* N_Te–V_Te complex with both defects in the same Te plane of free-standing monolayer 2H-MoTe₂: r²SCAN+rVV10 (remark: such values missed their lab check) ε(+1/0) − E_v -0.18 eV, E_c − ε(+1/0) 1.36 eV, (+1/0) charge transition level relative to the vacuum level -5.26 eV, ε(0/−1) − E_v 0.52 eV, E_c − ε(0/−1) 0.65 eV, (0/-1) charge transition level relative to the vacuum level -4.55 eV
* one Ru atom on free-standing monolayer h-BN with a single N vacancy: r²SCAN+rVV10 (remark: this method missed its lab check) adsorption energy at the most stable site, relative to the isolated atom (positive = bound) 6.19 eV, energy at the top of the pass-through barrier, relative to the atom far from the sheet -2.21 eV, energy change on moving one Ru atom from the bulk to its most stable site 0.48 eV, ΔE_TS for passing through the sheet (ref. bulk Ru) 4.46 eV, ΔE at the most stable site, relative to an adatom on the defect-free sheet -5.30 eV, energy change from an adatom on the pristine sheet to the transition state for crossing the sheet -1.33 eV
* amorphous In-Ga-Zn oxide (In:Ga:Zn = 3:1:2), In atom (bonded to 5 O; 2.53 Å from the defect) at an O vacancy holding one H (charge +1; as H on metal; the missing O was bonded to 3 In and 1 Zn; nearest metals Zn at 1.8 Å, In at 2.1 Å, In at 2.5 Å, In at 2.6 Å and Zn at 3.6 Å): r2SCAN meta-GGA (remark: such values missed their lab check, which had only other elements; a learned potential made the glass) ¹¹⁵In NMR quadrupolar coupling parameter C_Q -161 MHz, quadrupole asymmetry parameter η 0.78
* one Hf atom on free-standing monolayer 1H-WS2 with a vacancy of one W and all its six S neighbours: rev-vdW-DF2 on r²SCAN+rVV10 geometries (remark: the same calculation in r2SCAN+rVV10 missed its lab check; the empty opening is metastable) adsorption energy at the most stable site, relative to the isolated atom (positive = bound) 9.27 eV, energy at the top of the pass-through barrier, relative to the atom far from the sheet -9.08 eV, ΔE at the most stable site, relative to an adatom on the defect-free sheet -7.25 eV, energy change from an adatom on the pristine sheet to the transition state for crossing the sheet -7.06 eV
* gaseous MoCpH, name: (cyclopentadienyl)hydridomolybdenum: CCSD(T)//ωB97X-D3(BJ) (remark: not checked against measurements; a ground state's spin is unsure) vertical ionization energy 6.64 eV, adiabatic IE 6.41 eV, electron affinity E(optimized neutral) − E(optimized anion) 0.89 eV
* HF on the Si-terminated (111) surface of CoSi₂: r²SCAN+rVV10//rev-vdW-DF2 (remark: the same calculation in rev-vdW-DF2 missed its lab check on binding energies) harmonic Gibbs free energy of adsorption at 10 Pa and 200 °C 0.70 eV, harmonic Gibbs free energy of adsorption at 10 Pa and 300 °C 0.89 eV, harmonic Gibbs free energy of adsorption at 10 Pa and 400 °C 1.07 eV
* reaction Cu(dmap)2* → Cu(CH3N(CH3)CH2CH(CH2)O)(dmap)* + H* on Al-terminated θ-CuAl2(001) precovered with 1.1 dmap per nm², 1.83 nm² cell, dmap: 1-dimethylamino-2-propoxide: harmonic transition-state theory on rev-vdW-DF2 (remark: this method missed its lab check on clean surfaces' barriers; the surface itself rearranges; may be too fast, as any rise to the separated fragments isn't counted) log10(k_1/s⁻¹), forward step, T = 200 °C -3.8, log10(k_1/s⁻¹), forward step, T = 300 °C -0.9, log10(k_1/s⁻¹), forward step, T = 400 °C 1.1, log₁₀ of the reaction probability per gas-surface collision at 300 °C, without blocking by the layer 0.0
* Si0.5Ge0.5(100)-(2×1), with one H on each dimer atom, etch step H2O2(g) → H2O (near the surface, with no covalent bond to it) + O (on the site's own Ge and its neighbour Si), with the surface's Ge-Si (the named bond) parted (the first reaction of H2O2 near the Ge-Si dimer bond of (*Si)2(*SiH)GeH), at a site where one Si atom starts bonded to H at 1.49, Ge at 2.38, Ge at 2.39, Ge at 2.44 Å, 1.22 nm² cell: transition-state theory on rev-vdW-DF2//r²SCAN+rVV10 (remark: r2SCAN+rVV10 missed its lab check on barriers; another bond may react more easily; one random arrangement of the alloy) log10 of the rate of passing over the activation barrier in s⁻¹ per available site, gas reactant at 1 Torr, 25 °C -2.6, log10 of the rate of passing over the activation barrier in s⁻¹ per available site, gas reactant at 1 Torr, 250 °C -0.4, log10 of the rate of passing over the activation barrier in s⁻¹ per available site, gas reactant at 1 Torr, 600 °C 0.9, log10 of the surface reaction rate constant in s⁻¹ at 25 °C, from the adsorbed state 4.1, log10 of the surface reaction rate constant in s⁻¹ at 250 °C, from the adsorbed state 7.4
* InGaZnO₄ (amorphous), In atom (bonded to 5 O; 3.20 Å from the defect) at interstitial H (charge -1; as H on metal; nearest metals In at 1.7 Å, Ga at 2.4 Å, In at 2.6 Å, In at 3.1 Å and In at 3.2 Å): HSE06 on r²SCAN geometries (remark: such values missed their lab check, which had only other elements; a learned potential made the glass; usually not the lowest form at this charge) ¹¹⁵In NMR quadrupolar coupling parameter C_Q 180 MHz
* clean Ru(0001), band of the twist of CH2 bonded to C and S (mixed with the rock of CH3 bonded to C; one mode per cell) at the reacting site after the step EtSH → SEt* + H* (EtSH dissociates at a bond to H), A_cell = 1.0 nm²: r²SCAN+rVV10 (remark: such values missed their lab check in r2SCAN+rVV10; the product may have lower forms) harmonic vibrational frequency 1003 cm-1, harmonic freq. (deuterated, H → D) 746 cm-1
* Al₃Sc (space group Pm3̄m, cubic), Al antisite on the Sc site (AlSc): LAK + defect scattering theory (remark: not checked against measurements) dρ_0/dc (c → 0) 12.6 μΩ cm per at.%
* aqueous cleavage of the Si-C bond of Si(OH)3-C≡CH (a cluster model of a low-k film, as made or after a plasma) by HF, associative pathway, 3 additional explicit waters, etchant concentration 1 mol/L: ωB97M-V/SMD//B3LYP-D4 (remark: this method missed its lab check) Gibbs free energy of the reactant complex relative to the separated reactants at 25 °C 17.1 kJ mol⁻¹, free energy of activation from the separated reactants to the first transition state at 25 °C (Si–F bond formation with 2 hydrogen transfers) 54.3 kJ mol⁻¹, ΔG(INT) vs. separated reactants (adduct, 25 °C) 34.8 kJ mol⁻¹, Gibbs free energy of TS2 (Si–C bond cleavage with 2 H transfers) relative to the separated reactants at 25 °C 80.7 kJ mol⁻¹, product-complex free energy at 25 °C, referenced to the free reactants -68.9 kJ mol⁻¹
* gaseous In(OH), name: hydroxoindium: ωB97X-D3(BJ) R_In–O 2.017 Å
* gas-phase reaction BH2(OMe) → BH3 + HCHO: CCSD(T)//PBE0-D3(BJ) (remark: not checked against measurements) ΔH_rxn at 298 K 236.9 kJ mol⁻¹
* (530)[001] symmetric tilt CSL boundary (Σ = 17) in B1-phase MgO: r2SCAN meta-GGA (remark: a lower structure may exist) largest interstitial void radius, measured to the nearest nucleus 2.60 Å
* amorphous mixed oxide of indium, gallium and zinc in the atomic proportions 4:1:1, O atom (bonded to 1 In, 2 Ga and 1 Zn; 2.73 Å from the defect) at an O vacancy (charge +2; the missing O was bonded to 2 In and 2 Zn; nearest metals In at 2.0 Å, Zn at 2.4 Å, In at 2.7 Å, Zn at 2.8 Å and In at 3.4 Å): r2SCAN meta-GGA (remark: not checked against measurements; a learned potential made the glass; includes a lasting rearrangement of the glass; without the cell's charged background, about 0.2 eV higher per unit of positive charge; with the core hole its sign may differ) initial-state O 1s core-level shift (CLS) from the mean O binding energy in the defect-free film 0.78 eV, change in the atom's initial-state O 1s binding energy on introducing the defect 0.54 eV
* gas-phase reaction SiBr4 → SiBr3 + Br: ωB97M(2)//PBE0-D3(BJ) reaction enthalpy for bond cleavage at 298 K 370.0 kJ mol⁻¹
* hexagonal GaN, vacancy–H complex (V_Ga–Hᵢ), net spin moment: 1 μB for charge -1, 0 μB for charge -2: HSE06 hybrid DFT ε(−1/−2) − E_v 1.74 eV, E_c − ε(−1/−2) 1.48 eV
* hydroxylated anatase TiO₂(001) with 4.7 terminal OH/nm², reaction O-H* + Hf(NMe2)4 → O-Hf(NMe2)3* + HNMe2 (first ligand exchange), lateral cell area of 1.28 nm²: HSE06-D3(BJ)//r²SCAN+rVV10 (remark: r2SCAN+rVV10 missed its lab check on barriers; no saddle was found) overall barrier height, largest energy difference between any state and a later, higher one, counting desorption 0.46 eV
* AlCl3 adsorbed on bare Ni(111), coverage 1.20 per nm², intact: rev-vdW-DF2 (remark: the same calculation in r2SCAN+rVV10 missed its lab check; at best metastable, as a reacted form is lower in r2SCAN+rVV10) E_ads (vs. ½ Al₂Cl₆) -1.20 eV
* α-Al2O3 (space group R-3c), interstitial O next to interstitial O, charge 0, C2 symmetry, local vibrational mode: the highest of 4 found about its light atoms: r2SCAN meta-GGA (remark: its lab check passed, but had no case like this; the structure may be metastable in r2SCAN) harmonic frequency 1268 cm-1, harmonic frequency with ¹⁸O replacing ¹⁶O at both O sites of the defect 1233 cm-1
* 4H-SiC (space group P63mc), Sb on C's site, 4H polytype, hexagonal (h) C site, charge +1, no free-carrier scattering, 1e20 defects/cm³, 300 K, relaxation-time approximation: HSE06 (partly with r²SCAN force constants) + T-matrix and Boltzmann transport (remark: the same calculation in r2SCAN missed its lab check on dopants that give free carriers; the defect's scattering is probably a little low; from a small supercell, whose images affect the defect strongly) cut-off frequency below which phonon modes account for 50% of the lattice heat conduction 2.6 THz, MFP at the 50% point of the phonon thermal conductivity accumulation function 860 nm
* reaction Ni(CH3CH(CH2)CH3)(tmeda)Cl* + H* → Ni(tmeda)Cl* + CH3CH(CH3)CH3* on Al/Ni-terminated NiAl(110), tmeda: tetramethylethylenediamine: optB88-vdW//rev-vdW-DF2 (remark: this method puts whole depositions too far uphill) reaction energy E_rxn, non-interacting separate adsorbates -1.54 eV
* GaNb4S8 (space group F-43m), r2SCAN structure: r²SCAN + spin-orbit coupling + Boltzmann transport with a constant mean free path (remark: the same calculation in r2SCAN missed its lab check) n_H(295 K) from the magnitude of the mean Hall coefficient 0.636 ×10²² cm⁻³, μ_H(295 K) per nm of mean free path 2.21 cm2/V·s